[DFT (PBE)] Cs5TlTe3 (Cm): formation energy from the elements = -0.9 eV/atom
[r2SCAN meta-GGA] LiSbB2O6 (P63/m, #176): volume = 10 Å3/atom
[DD-r²SCANH with spin-orbit coupling] cesium calcium chloride (R-3c, #167): bandgap difference (lowest direct − fundamental, DD-r2SCANH) = 0.00 eV
[r²SCAN+U] FeMnKF7 (C2/c, #15): maximum local magnetic moment = 3.99 μB, magnetization = 0.00 T, E(lowest non-FM order) − E(FM) = -24.4 meV per magnetic atom
[HSE06 hybrid DFT] CuKF6 (R-3, #148): computed direct gap Eg^dir = 2.83 eV
[r²SCAN+rVV10] PaSbTe (P4/nmm, #129): crystallographic density Dx = 9.32 g/cc, energy relative to competing phases = -31 meV/atom, cohesive energy Ec = 4.92 eV/atom, density of states at the Fermi level = 0.41 per eV per atom
[r2SCAN meta-GGA] Ti8Co16Ga3Ge4C2 (I4/mmm): net magnetic moment μ = 0.5 Bohr magnetons per atom
[DFT (PBEsol)] CoLiSi (P4/nmm, #129): volume = 14 Å3/atom
[r2SCAN meta-GGA] Ti4MnN5 (P4/nmm, #129): crystallographic density Dx = 5.53 g/cc, cohesive energy Ec = 6.25 eV/atom, density of states at the Fermi level = 0.35 per eV per atom
[DFT (PBE)] Ag3S8 (R-3, #148): crystallographic density Dx = 4.11 g/cc, energy relative to competing phases = 111 meV/atom, cohesive energy Ec = 2.83 eV/atom, density of states at the Fermi level = 0.73 per eV per atom
[r²SCAN0] Be2CaO3 (Cmc21, #36): computed direct gap Eg^dir = 7.74 eV, crystallographic density Dx = 3.29 g/cc, energy relative to competing phases = 48 meV/atom
[r²SCAN+U] CrTiB2O6 (R-3, #148): maximum local magnetic moment = 2.50 μB, magnetization = 0.00 T, E(lowest non-FM order) − E(FM) = -1.8 meV per magnetic atom